First-principles data

With harmonic transition-state theory on rev-vdW-DF2, we obtain for Mo((CH3)3CN)2Cl2* → Mo((CH3)3CN)2Cl* + Cl* over Mo(110) at 11.4 preadsorbed O per nm² (1.75 nm² cell) (remark: this method missed its lab check on clean surfaces' barriers; the layer has a lower arrangement that the search missed; the barrier may be too high, as the path starts above the reactants' lowest state; the layer rearranges into a higher form than its reference, and a lower one may exist; may be too fast, as any rise to the separated fragments isn't counted) a log10 of the reaction probability per collision from the gas (300 °C, if the layer doesn't block it) of -0.1.
Calculations on the etch step (*Ge)2GeCl2 + HCl(g) → (*Ge)GeCl3 + *GeH (HCl breaking the Ge-Ge back bond; once the site has reacted with 1 HCl) on (2×1) Si0.5Ge0.5(100) with one chlorine atom chemisorbed on each atom of the surface dimers (at the Ge that starts bonded to Cl at 2.17, Cl at 2.18, Ge at 2.45 and Ge at 2.46 Å, whose 2.46 Å bond breaks, 1.22 nm² cell) with transition-state theory on HSE06-D3(BJ)//r²SCAN+rVV10 with a ωB97M-V cluster correction (remark: r2SCAN+rVV10 missed its lab check on barriers; includes the strain of a crowded layer; one random arrangement of the alloy) yield a log10 of the rate of crossing the barrier in s⁻¹ (from the gas at 1 Torr, per free site, 25 °C) of -28.6, a log10 of the rate of crossing the barrier in s⁻¹ (from the gas at 1 Torr, per free site, 250 °C) of -15.2, a log10 of the rate of crossing the barrier in s⁻¹ (from the gas at 1 Torr, per free site, 600 °C) of -7.9, a log10 of the rate constant of crossing the barrier in s⁻¹ (from the adsorbed state, 25 °C) of -22.7 and a log10 of the rate constant of crossing the barrier in s⁻¹ (from the adsorbed state, 250 °C) of -8.2.
With ωB97X-D3(BJ), we obtain for gaseous Hf(NMe2)3(SMe) (name: tris(dimethylamido)(methanethiolato)hafnium) a shortest Hf-N distance (center to ligand) of 2.020 Å, a longest Hf-N distance (center to ligand) of 2.031 Å, a Hf-S distance of 2.477 Å, a smallest N-Hf-N angle of 108 degrees, a largest N-Hf-N angle of 111 degrees and a smallest N-Hf-S angle of 108 degrees.
With rev-vdW-DF2, we obtain for SiHCl3 on the Si-terminated TiSi2(111) slab (Strukturbericht C54, initial I adatom density 5.9 per nm²) (1.36 nm² cell) (remark: this method missed its lab check on clean surfaces; a pose with a barely broken bond is lower; an adsorbed state may be short-lived; the layer has a lower arrangement that the search missed) a change in adsorption energy from the clean surface (positive if weaker) of -0.01 eV.
With r2SCAN, we obtain for a Rh_Zn center in zincite (ZnO) (in its lowest form at each charge) (remark: not checked against measurements) a relaxation volume (charge 0) of 5.6 Å³, a slope of the formation energy with tensile biaxial strain in the (001) plane (charge 0) of -53 meV/% and a slope of the formation energy with tensile strain under uniaxial stress along [100] (charge 0) of -14 meV/%.
With LDA on r²SCAN+rVV10 geometries, we obtain for a wurtzite ZnO(0001) thin-film capacitor with its top and bottom Ag(111) electrodes shorted together (8 cation planes thick, fcc Ag strained to fit the film, abrupt single-domain model) (remark: the same calculation in r2SCAN+rVV10 missed its lab check; sensitive to the k-mesh; a band edge is near the Fermi level in r2SCAN+rVV10, so carriers may spill into the film; includes any change in the interface's bonding) a change in the electron barrier on polarization switching (pointing away from the electrode minus toward it) of 0.29 eV.
With transition-state theory on RPBE//r²SCAN+rVV10, we obtain for the reaction Mg-O-H* + Zr(NMe2)4 → Mg-O-Zr(NMe2)3* + HNMe2 (next cycle's ligand exchange; following O-H* + MgCp2 → O-Mg(C5H5)* + CpH and then O-Mg(C5H5)* + H2O → O-Mg(OH)* + CpH; the grafted Mg is bonded to two O and one OH of the surface) on α-cristobalite SiO2(101) slab with 4.9 single Si–OH groups per square nanometer of surface (1.63 nm² cell) (remark: r2SCAN+rVV10 missed its lab check on barriers; a barrierless path may exist; a lower path may exist; the starting surface has a lower form) a log10 of the rate constant of crossing the barrier in s⁻¹ (from the adsorbed state, 100 °C) of 6.5, a log10 of the rate constant of crossing the barrier in s⁻¹ (from the adsorbed state, 200 °C) of 7.8, a log10 of the rate constant of crossing the barrier in s⁻¹ (from the adsorbed state, 300 °C) of 8.6 and a log10 of the rate constant of crossing the barrier in s⁻¹ (from the adsorbed state, 400 °C) of 9.2.
Calculations on interstitial Cr in zinc-blende GaP in F-43m (in the lowest form on its migration path) with PBEsol (remark: not checked against measurements) yield an isotropic principal value of the elastic dipole (positive if it expands the crystal) (charge +1, Fermi level at the valence band top) of 5.6 eV.
Calculations on Ge substitution for Al at the (101)[010] symmetric tilt GB in CuAl2 (θ phase) (substituting on the most compressed Al site, one solute atom per 0.92 nm²) with r2SCAN (remark: not checked against measurements; a lower structure of the clean boundary exists) yield a segregation energy from a substitutional site in bulk CuAl2 (negative if bound) of 0.09 eV.
With r²SCAN+rVV10 with HSE06 band edges, we obtain for a W_i center in triclinic ordered GeSe0.75S0.25 in P-1, triclinic (an ordered alloy, with the pure elements as reservoirs) (remark: a lower state may be missing; not checked against measurements) a formation energy with Fermi level in mid gap of 3.23 eV and a most stable charge with Fermi level in mid gap of 0.00 e.
With G0W0@ωB97X-D3(BJ)//ωB97X-D3(BJ), we obtain for gaseous SeOF2 (name: difluorooxoselenium) a binding energy of occupied level 7 (counted from the highest, with levels of like energy grouped) of 17.9 eV and a binding energy of occupied level 8 (counted from the highest, with levels of like energy grouped) of 18.7 eV.
With r²SCAN+rVV10 on r²SCAN geometries, we obtain for an added nickel atom in amorphous silicon oxycarbide with 9% C and no H (charge +2, Fermi level at mid-gap, mean over cells' lowest sites) (remark: not checked against measurements; the glass is a bond-switching model) a solution energy (against bulk Ni) of 3.97 eV and a solution energy (against a free Ni atom) of -0.88 eV.
With HSE06, we obtain for a N_Ge-V_Ge pair in Ge-I (at the measured lattice, charge 0, spin 1/2, about Cs symmetry, nucleus: Ge with 4 Ge at 2.45 to 2.46 Å, 4.13 Å from the atom with the most spin) (remark: probably depends on the cell's size; sensitive to the k-mesh; rough, as it's sensitive to the k-mesh; the isotropic part lacks core polarization) an isotropic ⁷³Ge hyperfine coupling a of -6.71 MHz and an axial ⁷³Ge hyperfine coupling b (A∥ = a + 2b) of -2.25 MHz.
Calculations on a Ga atom (bonded to 4 O; 3.81 Å from the defect) at an O vacancy with two H 2.7 and 4.2 Å away (charge +2; as one H on metal and a hydroxyl; the missing O was bonded to 3 Ga; the metals nearest to the vacant site are Ga at 2.0 Å, Ga at 2.1 Å, Ga at 2.4 Å, Ga at 2.8 Å and Ga at 3.4 Å) in amorphous ternary oxide containing gallium and zinc in a mole ratio of 5 to 1 with HSE06 on r²SCAN geometries (remark: such values missed their lab check; a learned potential made the glass) yield a quadrupole coupling C_Q of ⁷¹Ga of 6.5 MHz.
With PBEsol on HSE06 geometries, we obtain for a C_O-Ge_Al pair in α-Al2O3 (charge 0, spin 1/2, about C1 symmetry, nucleus: O with 1 Ge at 1.89 Å and 3 Al at 1.89 to 1.97 Å, 2.92 Å from the atom with the most spin) an isotropic ¹⁷O hyperfine coupling a of -8.05 MHz, an axial ¹⁷O hyperfine coupling b (A∥ = a + 2b) of -3.04 MHz, a quadrupole coupling eQVzz/h of ¹⁷O of -3.39 MHz and a net spin on the atom (in its Voronoi cell) of 0.018 electrons.
With RPBE, we obtain for three-coordinated Si bonded to one Ge, one O and one Si near the interface of HfO2/SiO2 on Si0.5Ge0.5(001) biaxially strained to Si (0.4 Å into the Si0.5Ge0.5 from interface 4, the lower (001) face of Si0.5Ge0.5 against SiO2, total charge 0, reaction: Si• + HF → Si-F + H) (remark: one path at one site in one model; not checked against measurements) a reaction energy from separated reactants to separated products of -0.03 eV.
Calculations on NiCl adsorbed on Ni/Si-terminated NiSi(111) precovered with 3.5 N(CH3)2 per nm² (1.16 nm² cell) with optB88-vdW//rev-vdW-DF2 (remark: the same calculation in rev-vdW-DF2 missed its lab check on clean surfaces) yield a formation energy (against Ni(s), HCl(g) and H2(g)) of -1.63 eV and a change in adsorption energy from the clean surface (positive if weaker) of 0.28 eV.
With r2SCAN, we obtain for the substitutional Ti-F pair (both on Cu sites) in cubic Cu in Fm-3m, cubic (108-site supercell, 4.17 Å apart, on lattice sites 3.57 Å apart, sharing no host neighbours) a change in the relaxation volume on pairing of 0.6 Å³, a largest displacement of a host atom of 0.08 Å, a Bader charge of Ti of 1.38 e, a shortest Ti-Cu distance of 2.56 Å, a displacement of Ti off the lattice site of 0.01 Å and a Bader charge of F of -0.75 e.
With RPBE ΔSCF on r²SCAN+rVV10 geometries, we obtain for a C atom (bonded to H and 2 C, and to Ta of the surface; C-C 1.52 Å, C-surface Ta 2.27 Å) of intact adsorbed Ru(EtCp)2 on TaN(100) (cubic, clean, distorted) (coverage 0.65 per nm²) (remark: not checked against measurements; the thin slab distorts; the surface is metastable, as it has a lower form; a lower magnetic state wasn't used; partly dissociated, with a bond stretched by over 18%; the slab is probably too thin, so it may be 0.4 eV off; a bond of the surface opens) a core-level C 1s binding-energy shift (relative to C bonded to H, 2 C and Ru in gaseous Ru(EtCp)2, 1.43, 1.43 and 2.18 Å from its heavy neighbours, after adding the adsorbate-free surface's work function) of -2.90 eV.
With LAK on r²SCAN geometries, we obtain for an O atom (bonded to 1 In and 2 Zn; to 2 In and 2 Zn without the defect; 3.93 Å from the defect) at an O vacancy holding one H (charge -1; as H on metal; the missing O was bonded to 1 In and 3 Zn; nearest metals Zn at 1.3 Å, In at 2.0 Å, Zn at 2.1 Å, Zn at 2.3 Å and Zn at 3.1 Å) in amorphous ternary oxide containing indium and zinc in a mole ratio of 1 to 3 (remark: such values missed their lab check; a learned potential made the glass; it may ionize in a larger cell; metals trap two of the electrons, and in HSE06 such forms are almost never as stable as charge +1) a quadrupole coupling C_Q of ¹⁷O of 3.18 MHz.
Calculations on a Si dangling bond (backed by three O) with B in place of the Si (charge 0; 4.1 Å into the amorphous SiO2 from the interface; nearest its centre are B at 0.0 Å, O at 1.4 Å and O at 1.4 Å) in a stack of SiO2-covered Si(110) with PBEsol on HSE06 geometries (remark: atoms' shifts narrowly missed their lab check; one small model of the interface) yield an initial-state O 1s binding-energy shift caused by the defect (one atom 1.4 Å from the defect's centre, the lower in value of 2 sorts there) of 0.08 eV, an initial-state O 1s binding-energy shift caused by the defect (mean over 2 atoms 1.4 Å from the defect's centre, the higher in value of 2 sorts there) of 0.16 eV, an initial-state Si 2p binding-energy shift caused by the defect (one atom 2.7 Å from the defect's centre) of 0.08 eV, an initial-state Si 2p binding-energy shift caused by the defect (one atom 2.8 Å from the defect's centre) of 0.08 eV, an initial-state Si 2p binding-energy shift caused by the defect (one atom 2.9 Å from the defect's centre) of 0.03 eV and an initial-state O 1s binding-energy shift caused by the defect (mean over 2 atoms 3.3 Å from the defect's centre) of 0.01 eV.
Calculations on the reaction Al(CH3)3* + NiCl2* → Al(CH3)3Cl* + NiCl* on Al-terminated Ni2Al3(10-11) with rev-vdW-DF2 (remark: this method puts whole depositions too far uphill) yield a reaction energy (each species adsorbed separately) of 0.07 eV.
Calculations on an In atom (bonded to 5 O; 3.09 Å from the defect) at an O vacancy with one H 2.2 Å away (charge -1; as H on metal; the missing O was bonded to 4 Zn; the metals nearest to the vacant site are Zn at 1.6 Å, Zn at 1.6 Å, Zn at 1.9 Å, Zn at 2.3 Å and Zn at 3.4 Å) in amorphous ternary oxide containing indium and zinc in a mole ratio of 1 to 5 with LAK on r²SCAN geometries (remark: such values missed their lab check, which had only other elements; a learned potential made the glass; it may ionize in a larger cell; metals trap two of the electrons, and in HSE06 such forms are almost never as stable as charge +1; the sign means little, as η is near 1) yield a quadrupole coupling C_Q of ¹¹⁵In of -118 MHz.
With PBEsol on r²SCAN geometries, we obtain for a recoiling N atom in GaN in P63mc (wurtzite structure, bonded to 4 Ga, 192-atom cell at 0 K, kicked along [-1 0.57 0.43 0.55], 33° from pointing at a bonded neighbour, on a line that passes 1.1 Å from the Ga atom 1.6 Å ahead, one trajectory after a recoil of 17.2 eV) (remark: not checked against measurements) an energy stored in the relaxed damage of 7.41 eV.
Calculations on NaCl-type ZnO with 8.33% Li and 8.33% Al substitution on the cation sublattice (stress-free, one quasi-random Zn40Li4Al4O48 cell) with r²SCAN+rVV10 yield an effective coordination number of O of 5.7 and a mean bond length of O of 2.096 Å.
With B3LYP-D4/C-PCM, we obtain for Zr–O bond cleavage in ZrF3-OZr(OH)3 (a cluster model of ZrO2) by H2O2 in aqueous solution with the reagent's O–O bond left intact (3 further explicit waters, etchant at 1 mol/L, a path on which the metal first binds the new group) (remark: this method missed its lab check; the metal has fewer neighbors than in many solids, so may react far more easily than its film; the metal may hold too few waters; ωB97M-V's barriers on metals are below measured ones; forms with a further bridge, which can be much lower, were left out) a Gibbs energy rise at 25 °C (between the two points that set ωB97M-V's barrier) of 39.7 kJ/mol.
Calculations on polar o-Hf0.5Zr0.5O2 with 6.25% of the cations replaced by Lu and 1.56% of the O sites left vacant as compensation ((111) film at +2% biaxial strain, one quasi-random Hf15Zr15Lu2O63 cell, lowest unconstrained path found for polarization reversal in 32 formula units) with LDA (remark: not checked against measurements) yield a switching barrier of 19.2 meV per formula unit.
Calculations on a-HfO2/a-SiO2 interface with a nearby oxygen vacancy (0.8 Å into the amorphous SiO2 from interface 1) with HISS (remark: one site in one model; a metastable level in HSE06; the same calculation in HSE06 missed its lab check) yield a transition level above valence band of amorphous HfO2 (+1/0) of 2.05 eV.
With optB88-vdW//rev-vdW-DF2, we obtain for the reaction Ir(C2H4)(acac)* → Ir(acac)* + C2H4* on Ir(100) (acac: acetylacetonate) (remark: this method puts whole depositions too far uphill) a reaction energy (each species adsorbed separately) of -0.01 eV.
With rev-vdW-DF2, we obtain for the reaction Ni(EtCp)* → Ni* + (EtCp)* on Al-terminated NiAl(100) (remark: this method puts whole depositions too far uphill) a reaction energy (each species adsorbed separately) of -0.03 eV.
Calculations on a Pt_Si-S_Si pair in diamond cubic Si (charge 0, spin 1, about C3v symmetry, nucleus: Pt with 3 Si at 2.32 to 2.33 Å and 1 S at 2.42 Å, part of the defect and with the most spin) with HSE06 (remark: transition-metal guests' couplings missed their lab check; the ground state is unsure; sensitive to the k-mesh; rough, as it's sensitive to the k-mesh; the orbital term is left out, and may be large) yield an axial ¹⁹⁵Pt hyperfine coupling b (A∥ = a + 2b) of -143 MHz.
Calculations on a lone Co adatom on an Ga-doped Co(0001) surface (1/4 of top-layer sites substituted) with RPBE (remark: the added element's arrangement is assumed) yield a distance to the nearest Co atom (at the easiest hop's saddle) of 2.16 Å, a height above the clean surface's outermost atom (at the easiest hop's saddle) of 1.42 Å, a Bader charge (at the easiest hop's saddle) of 0.06 e and a magnitude of its Hirshfeld spin moment (at the easiest hop's saddle) of 2.01 μB.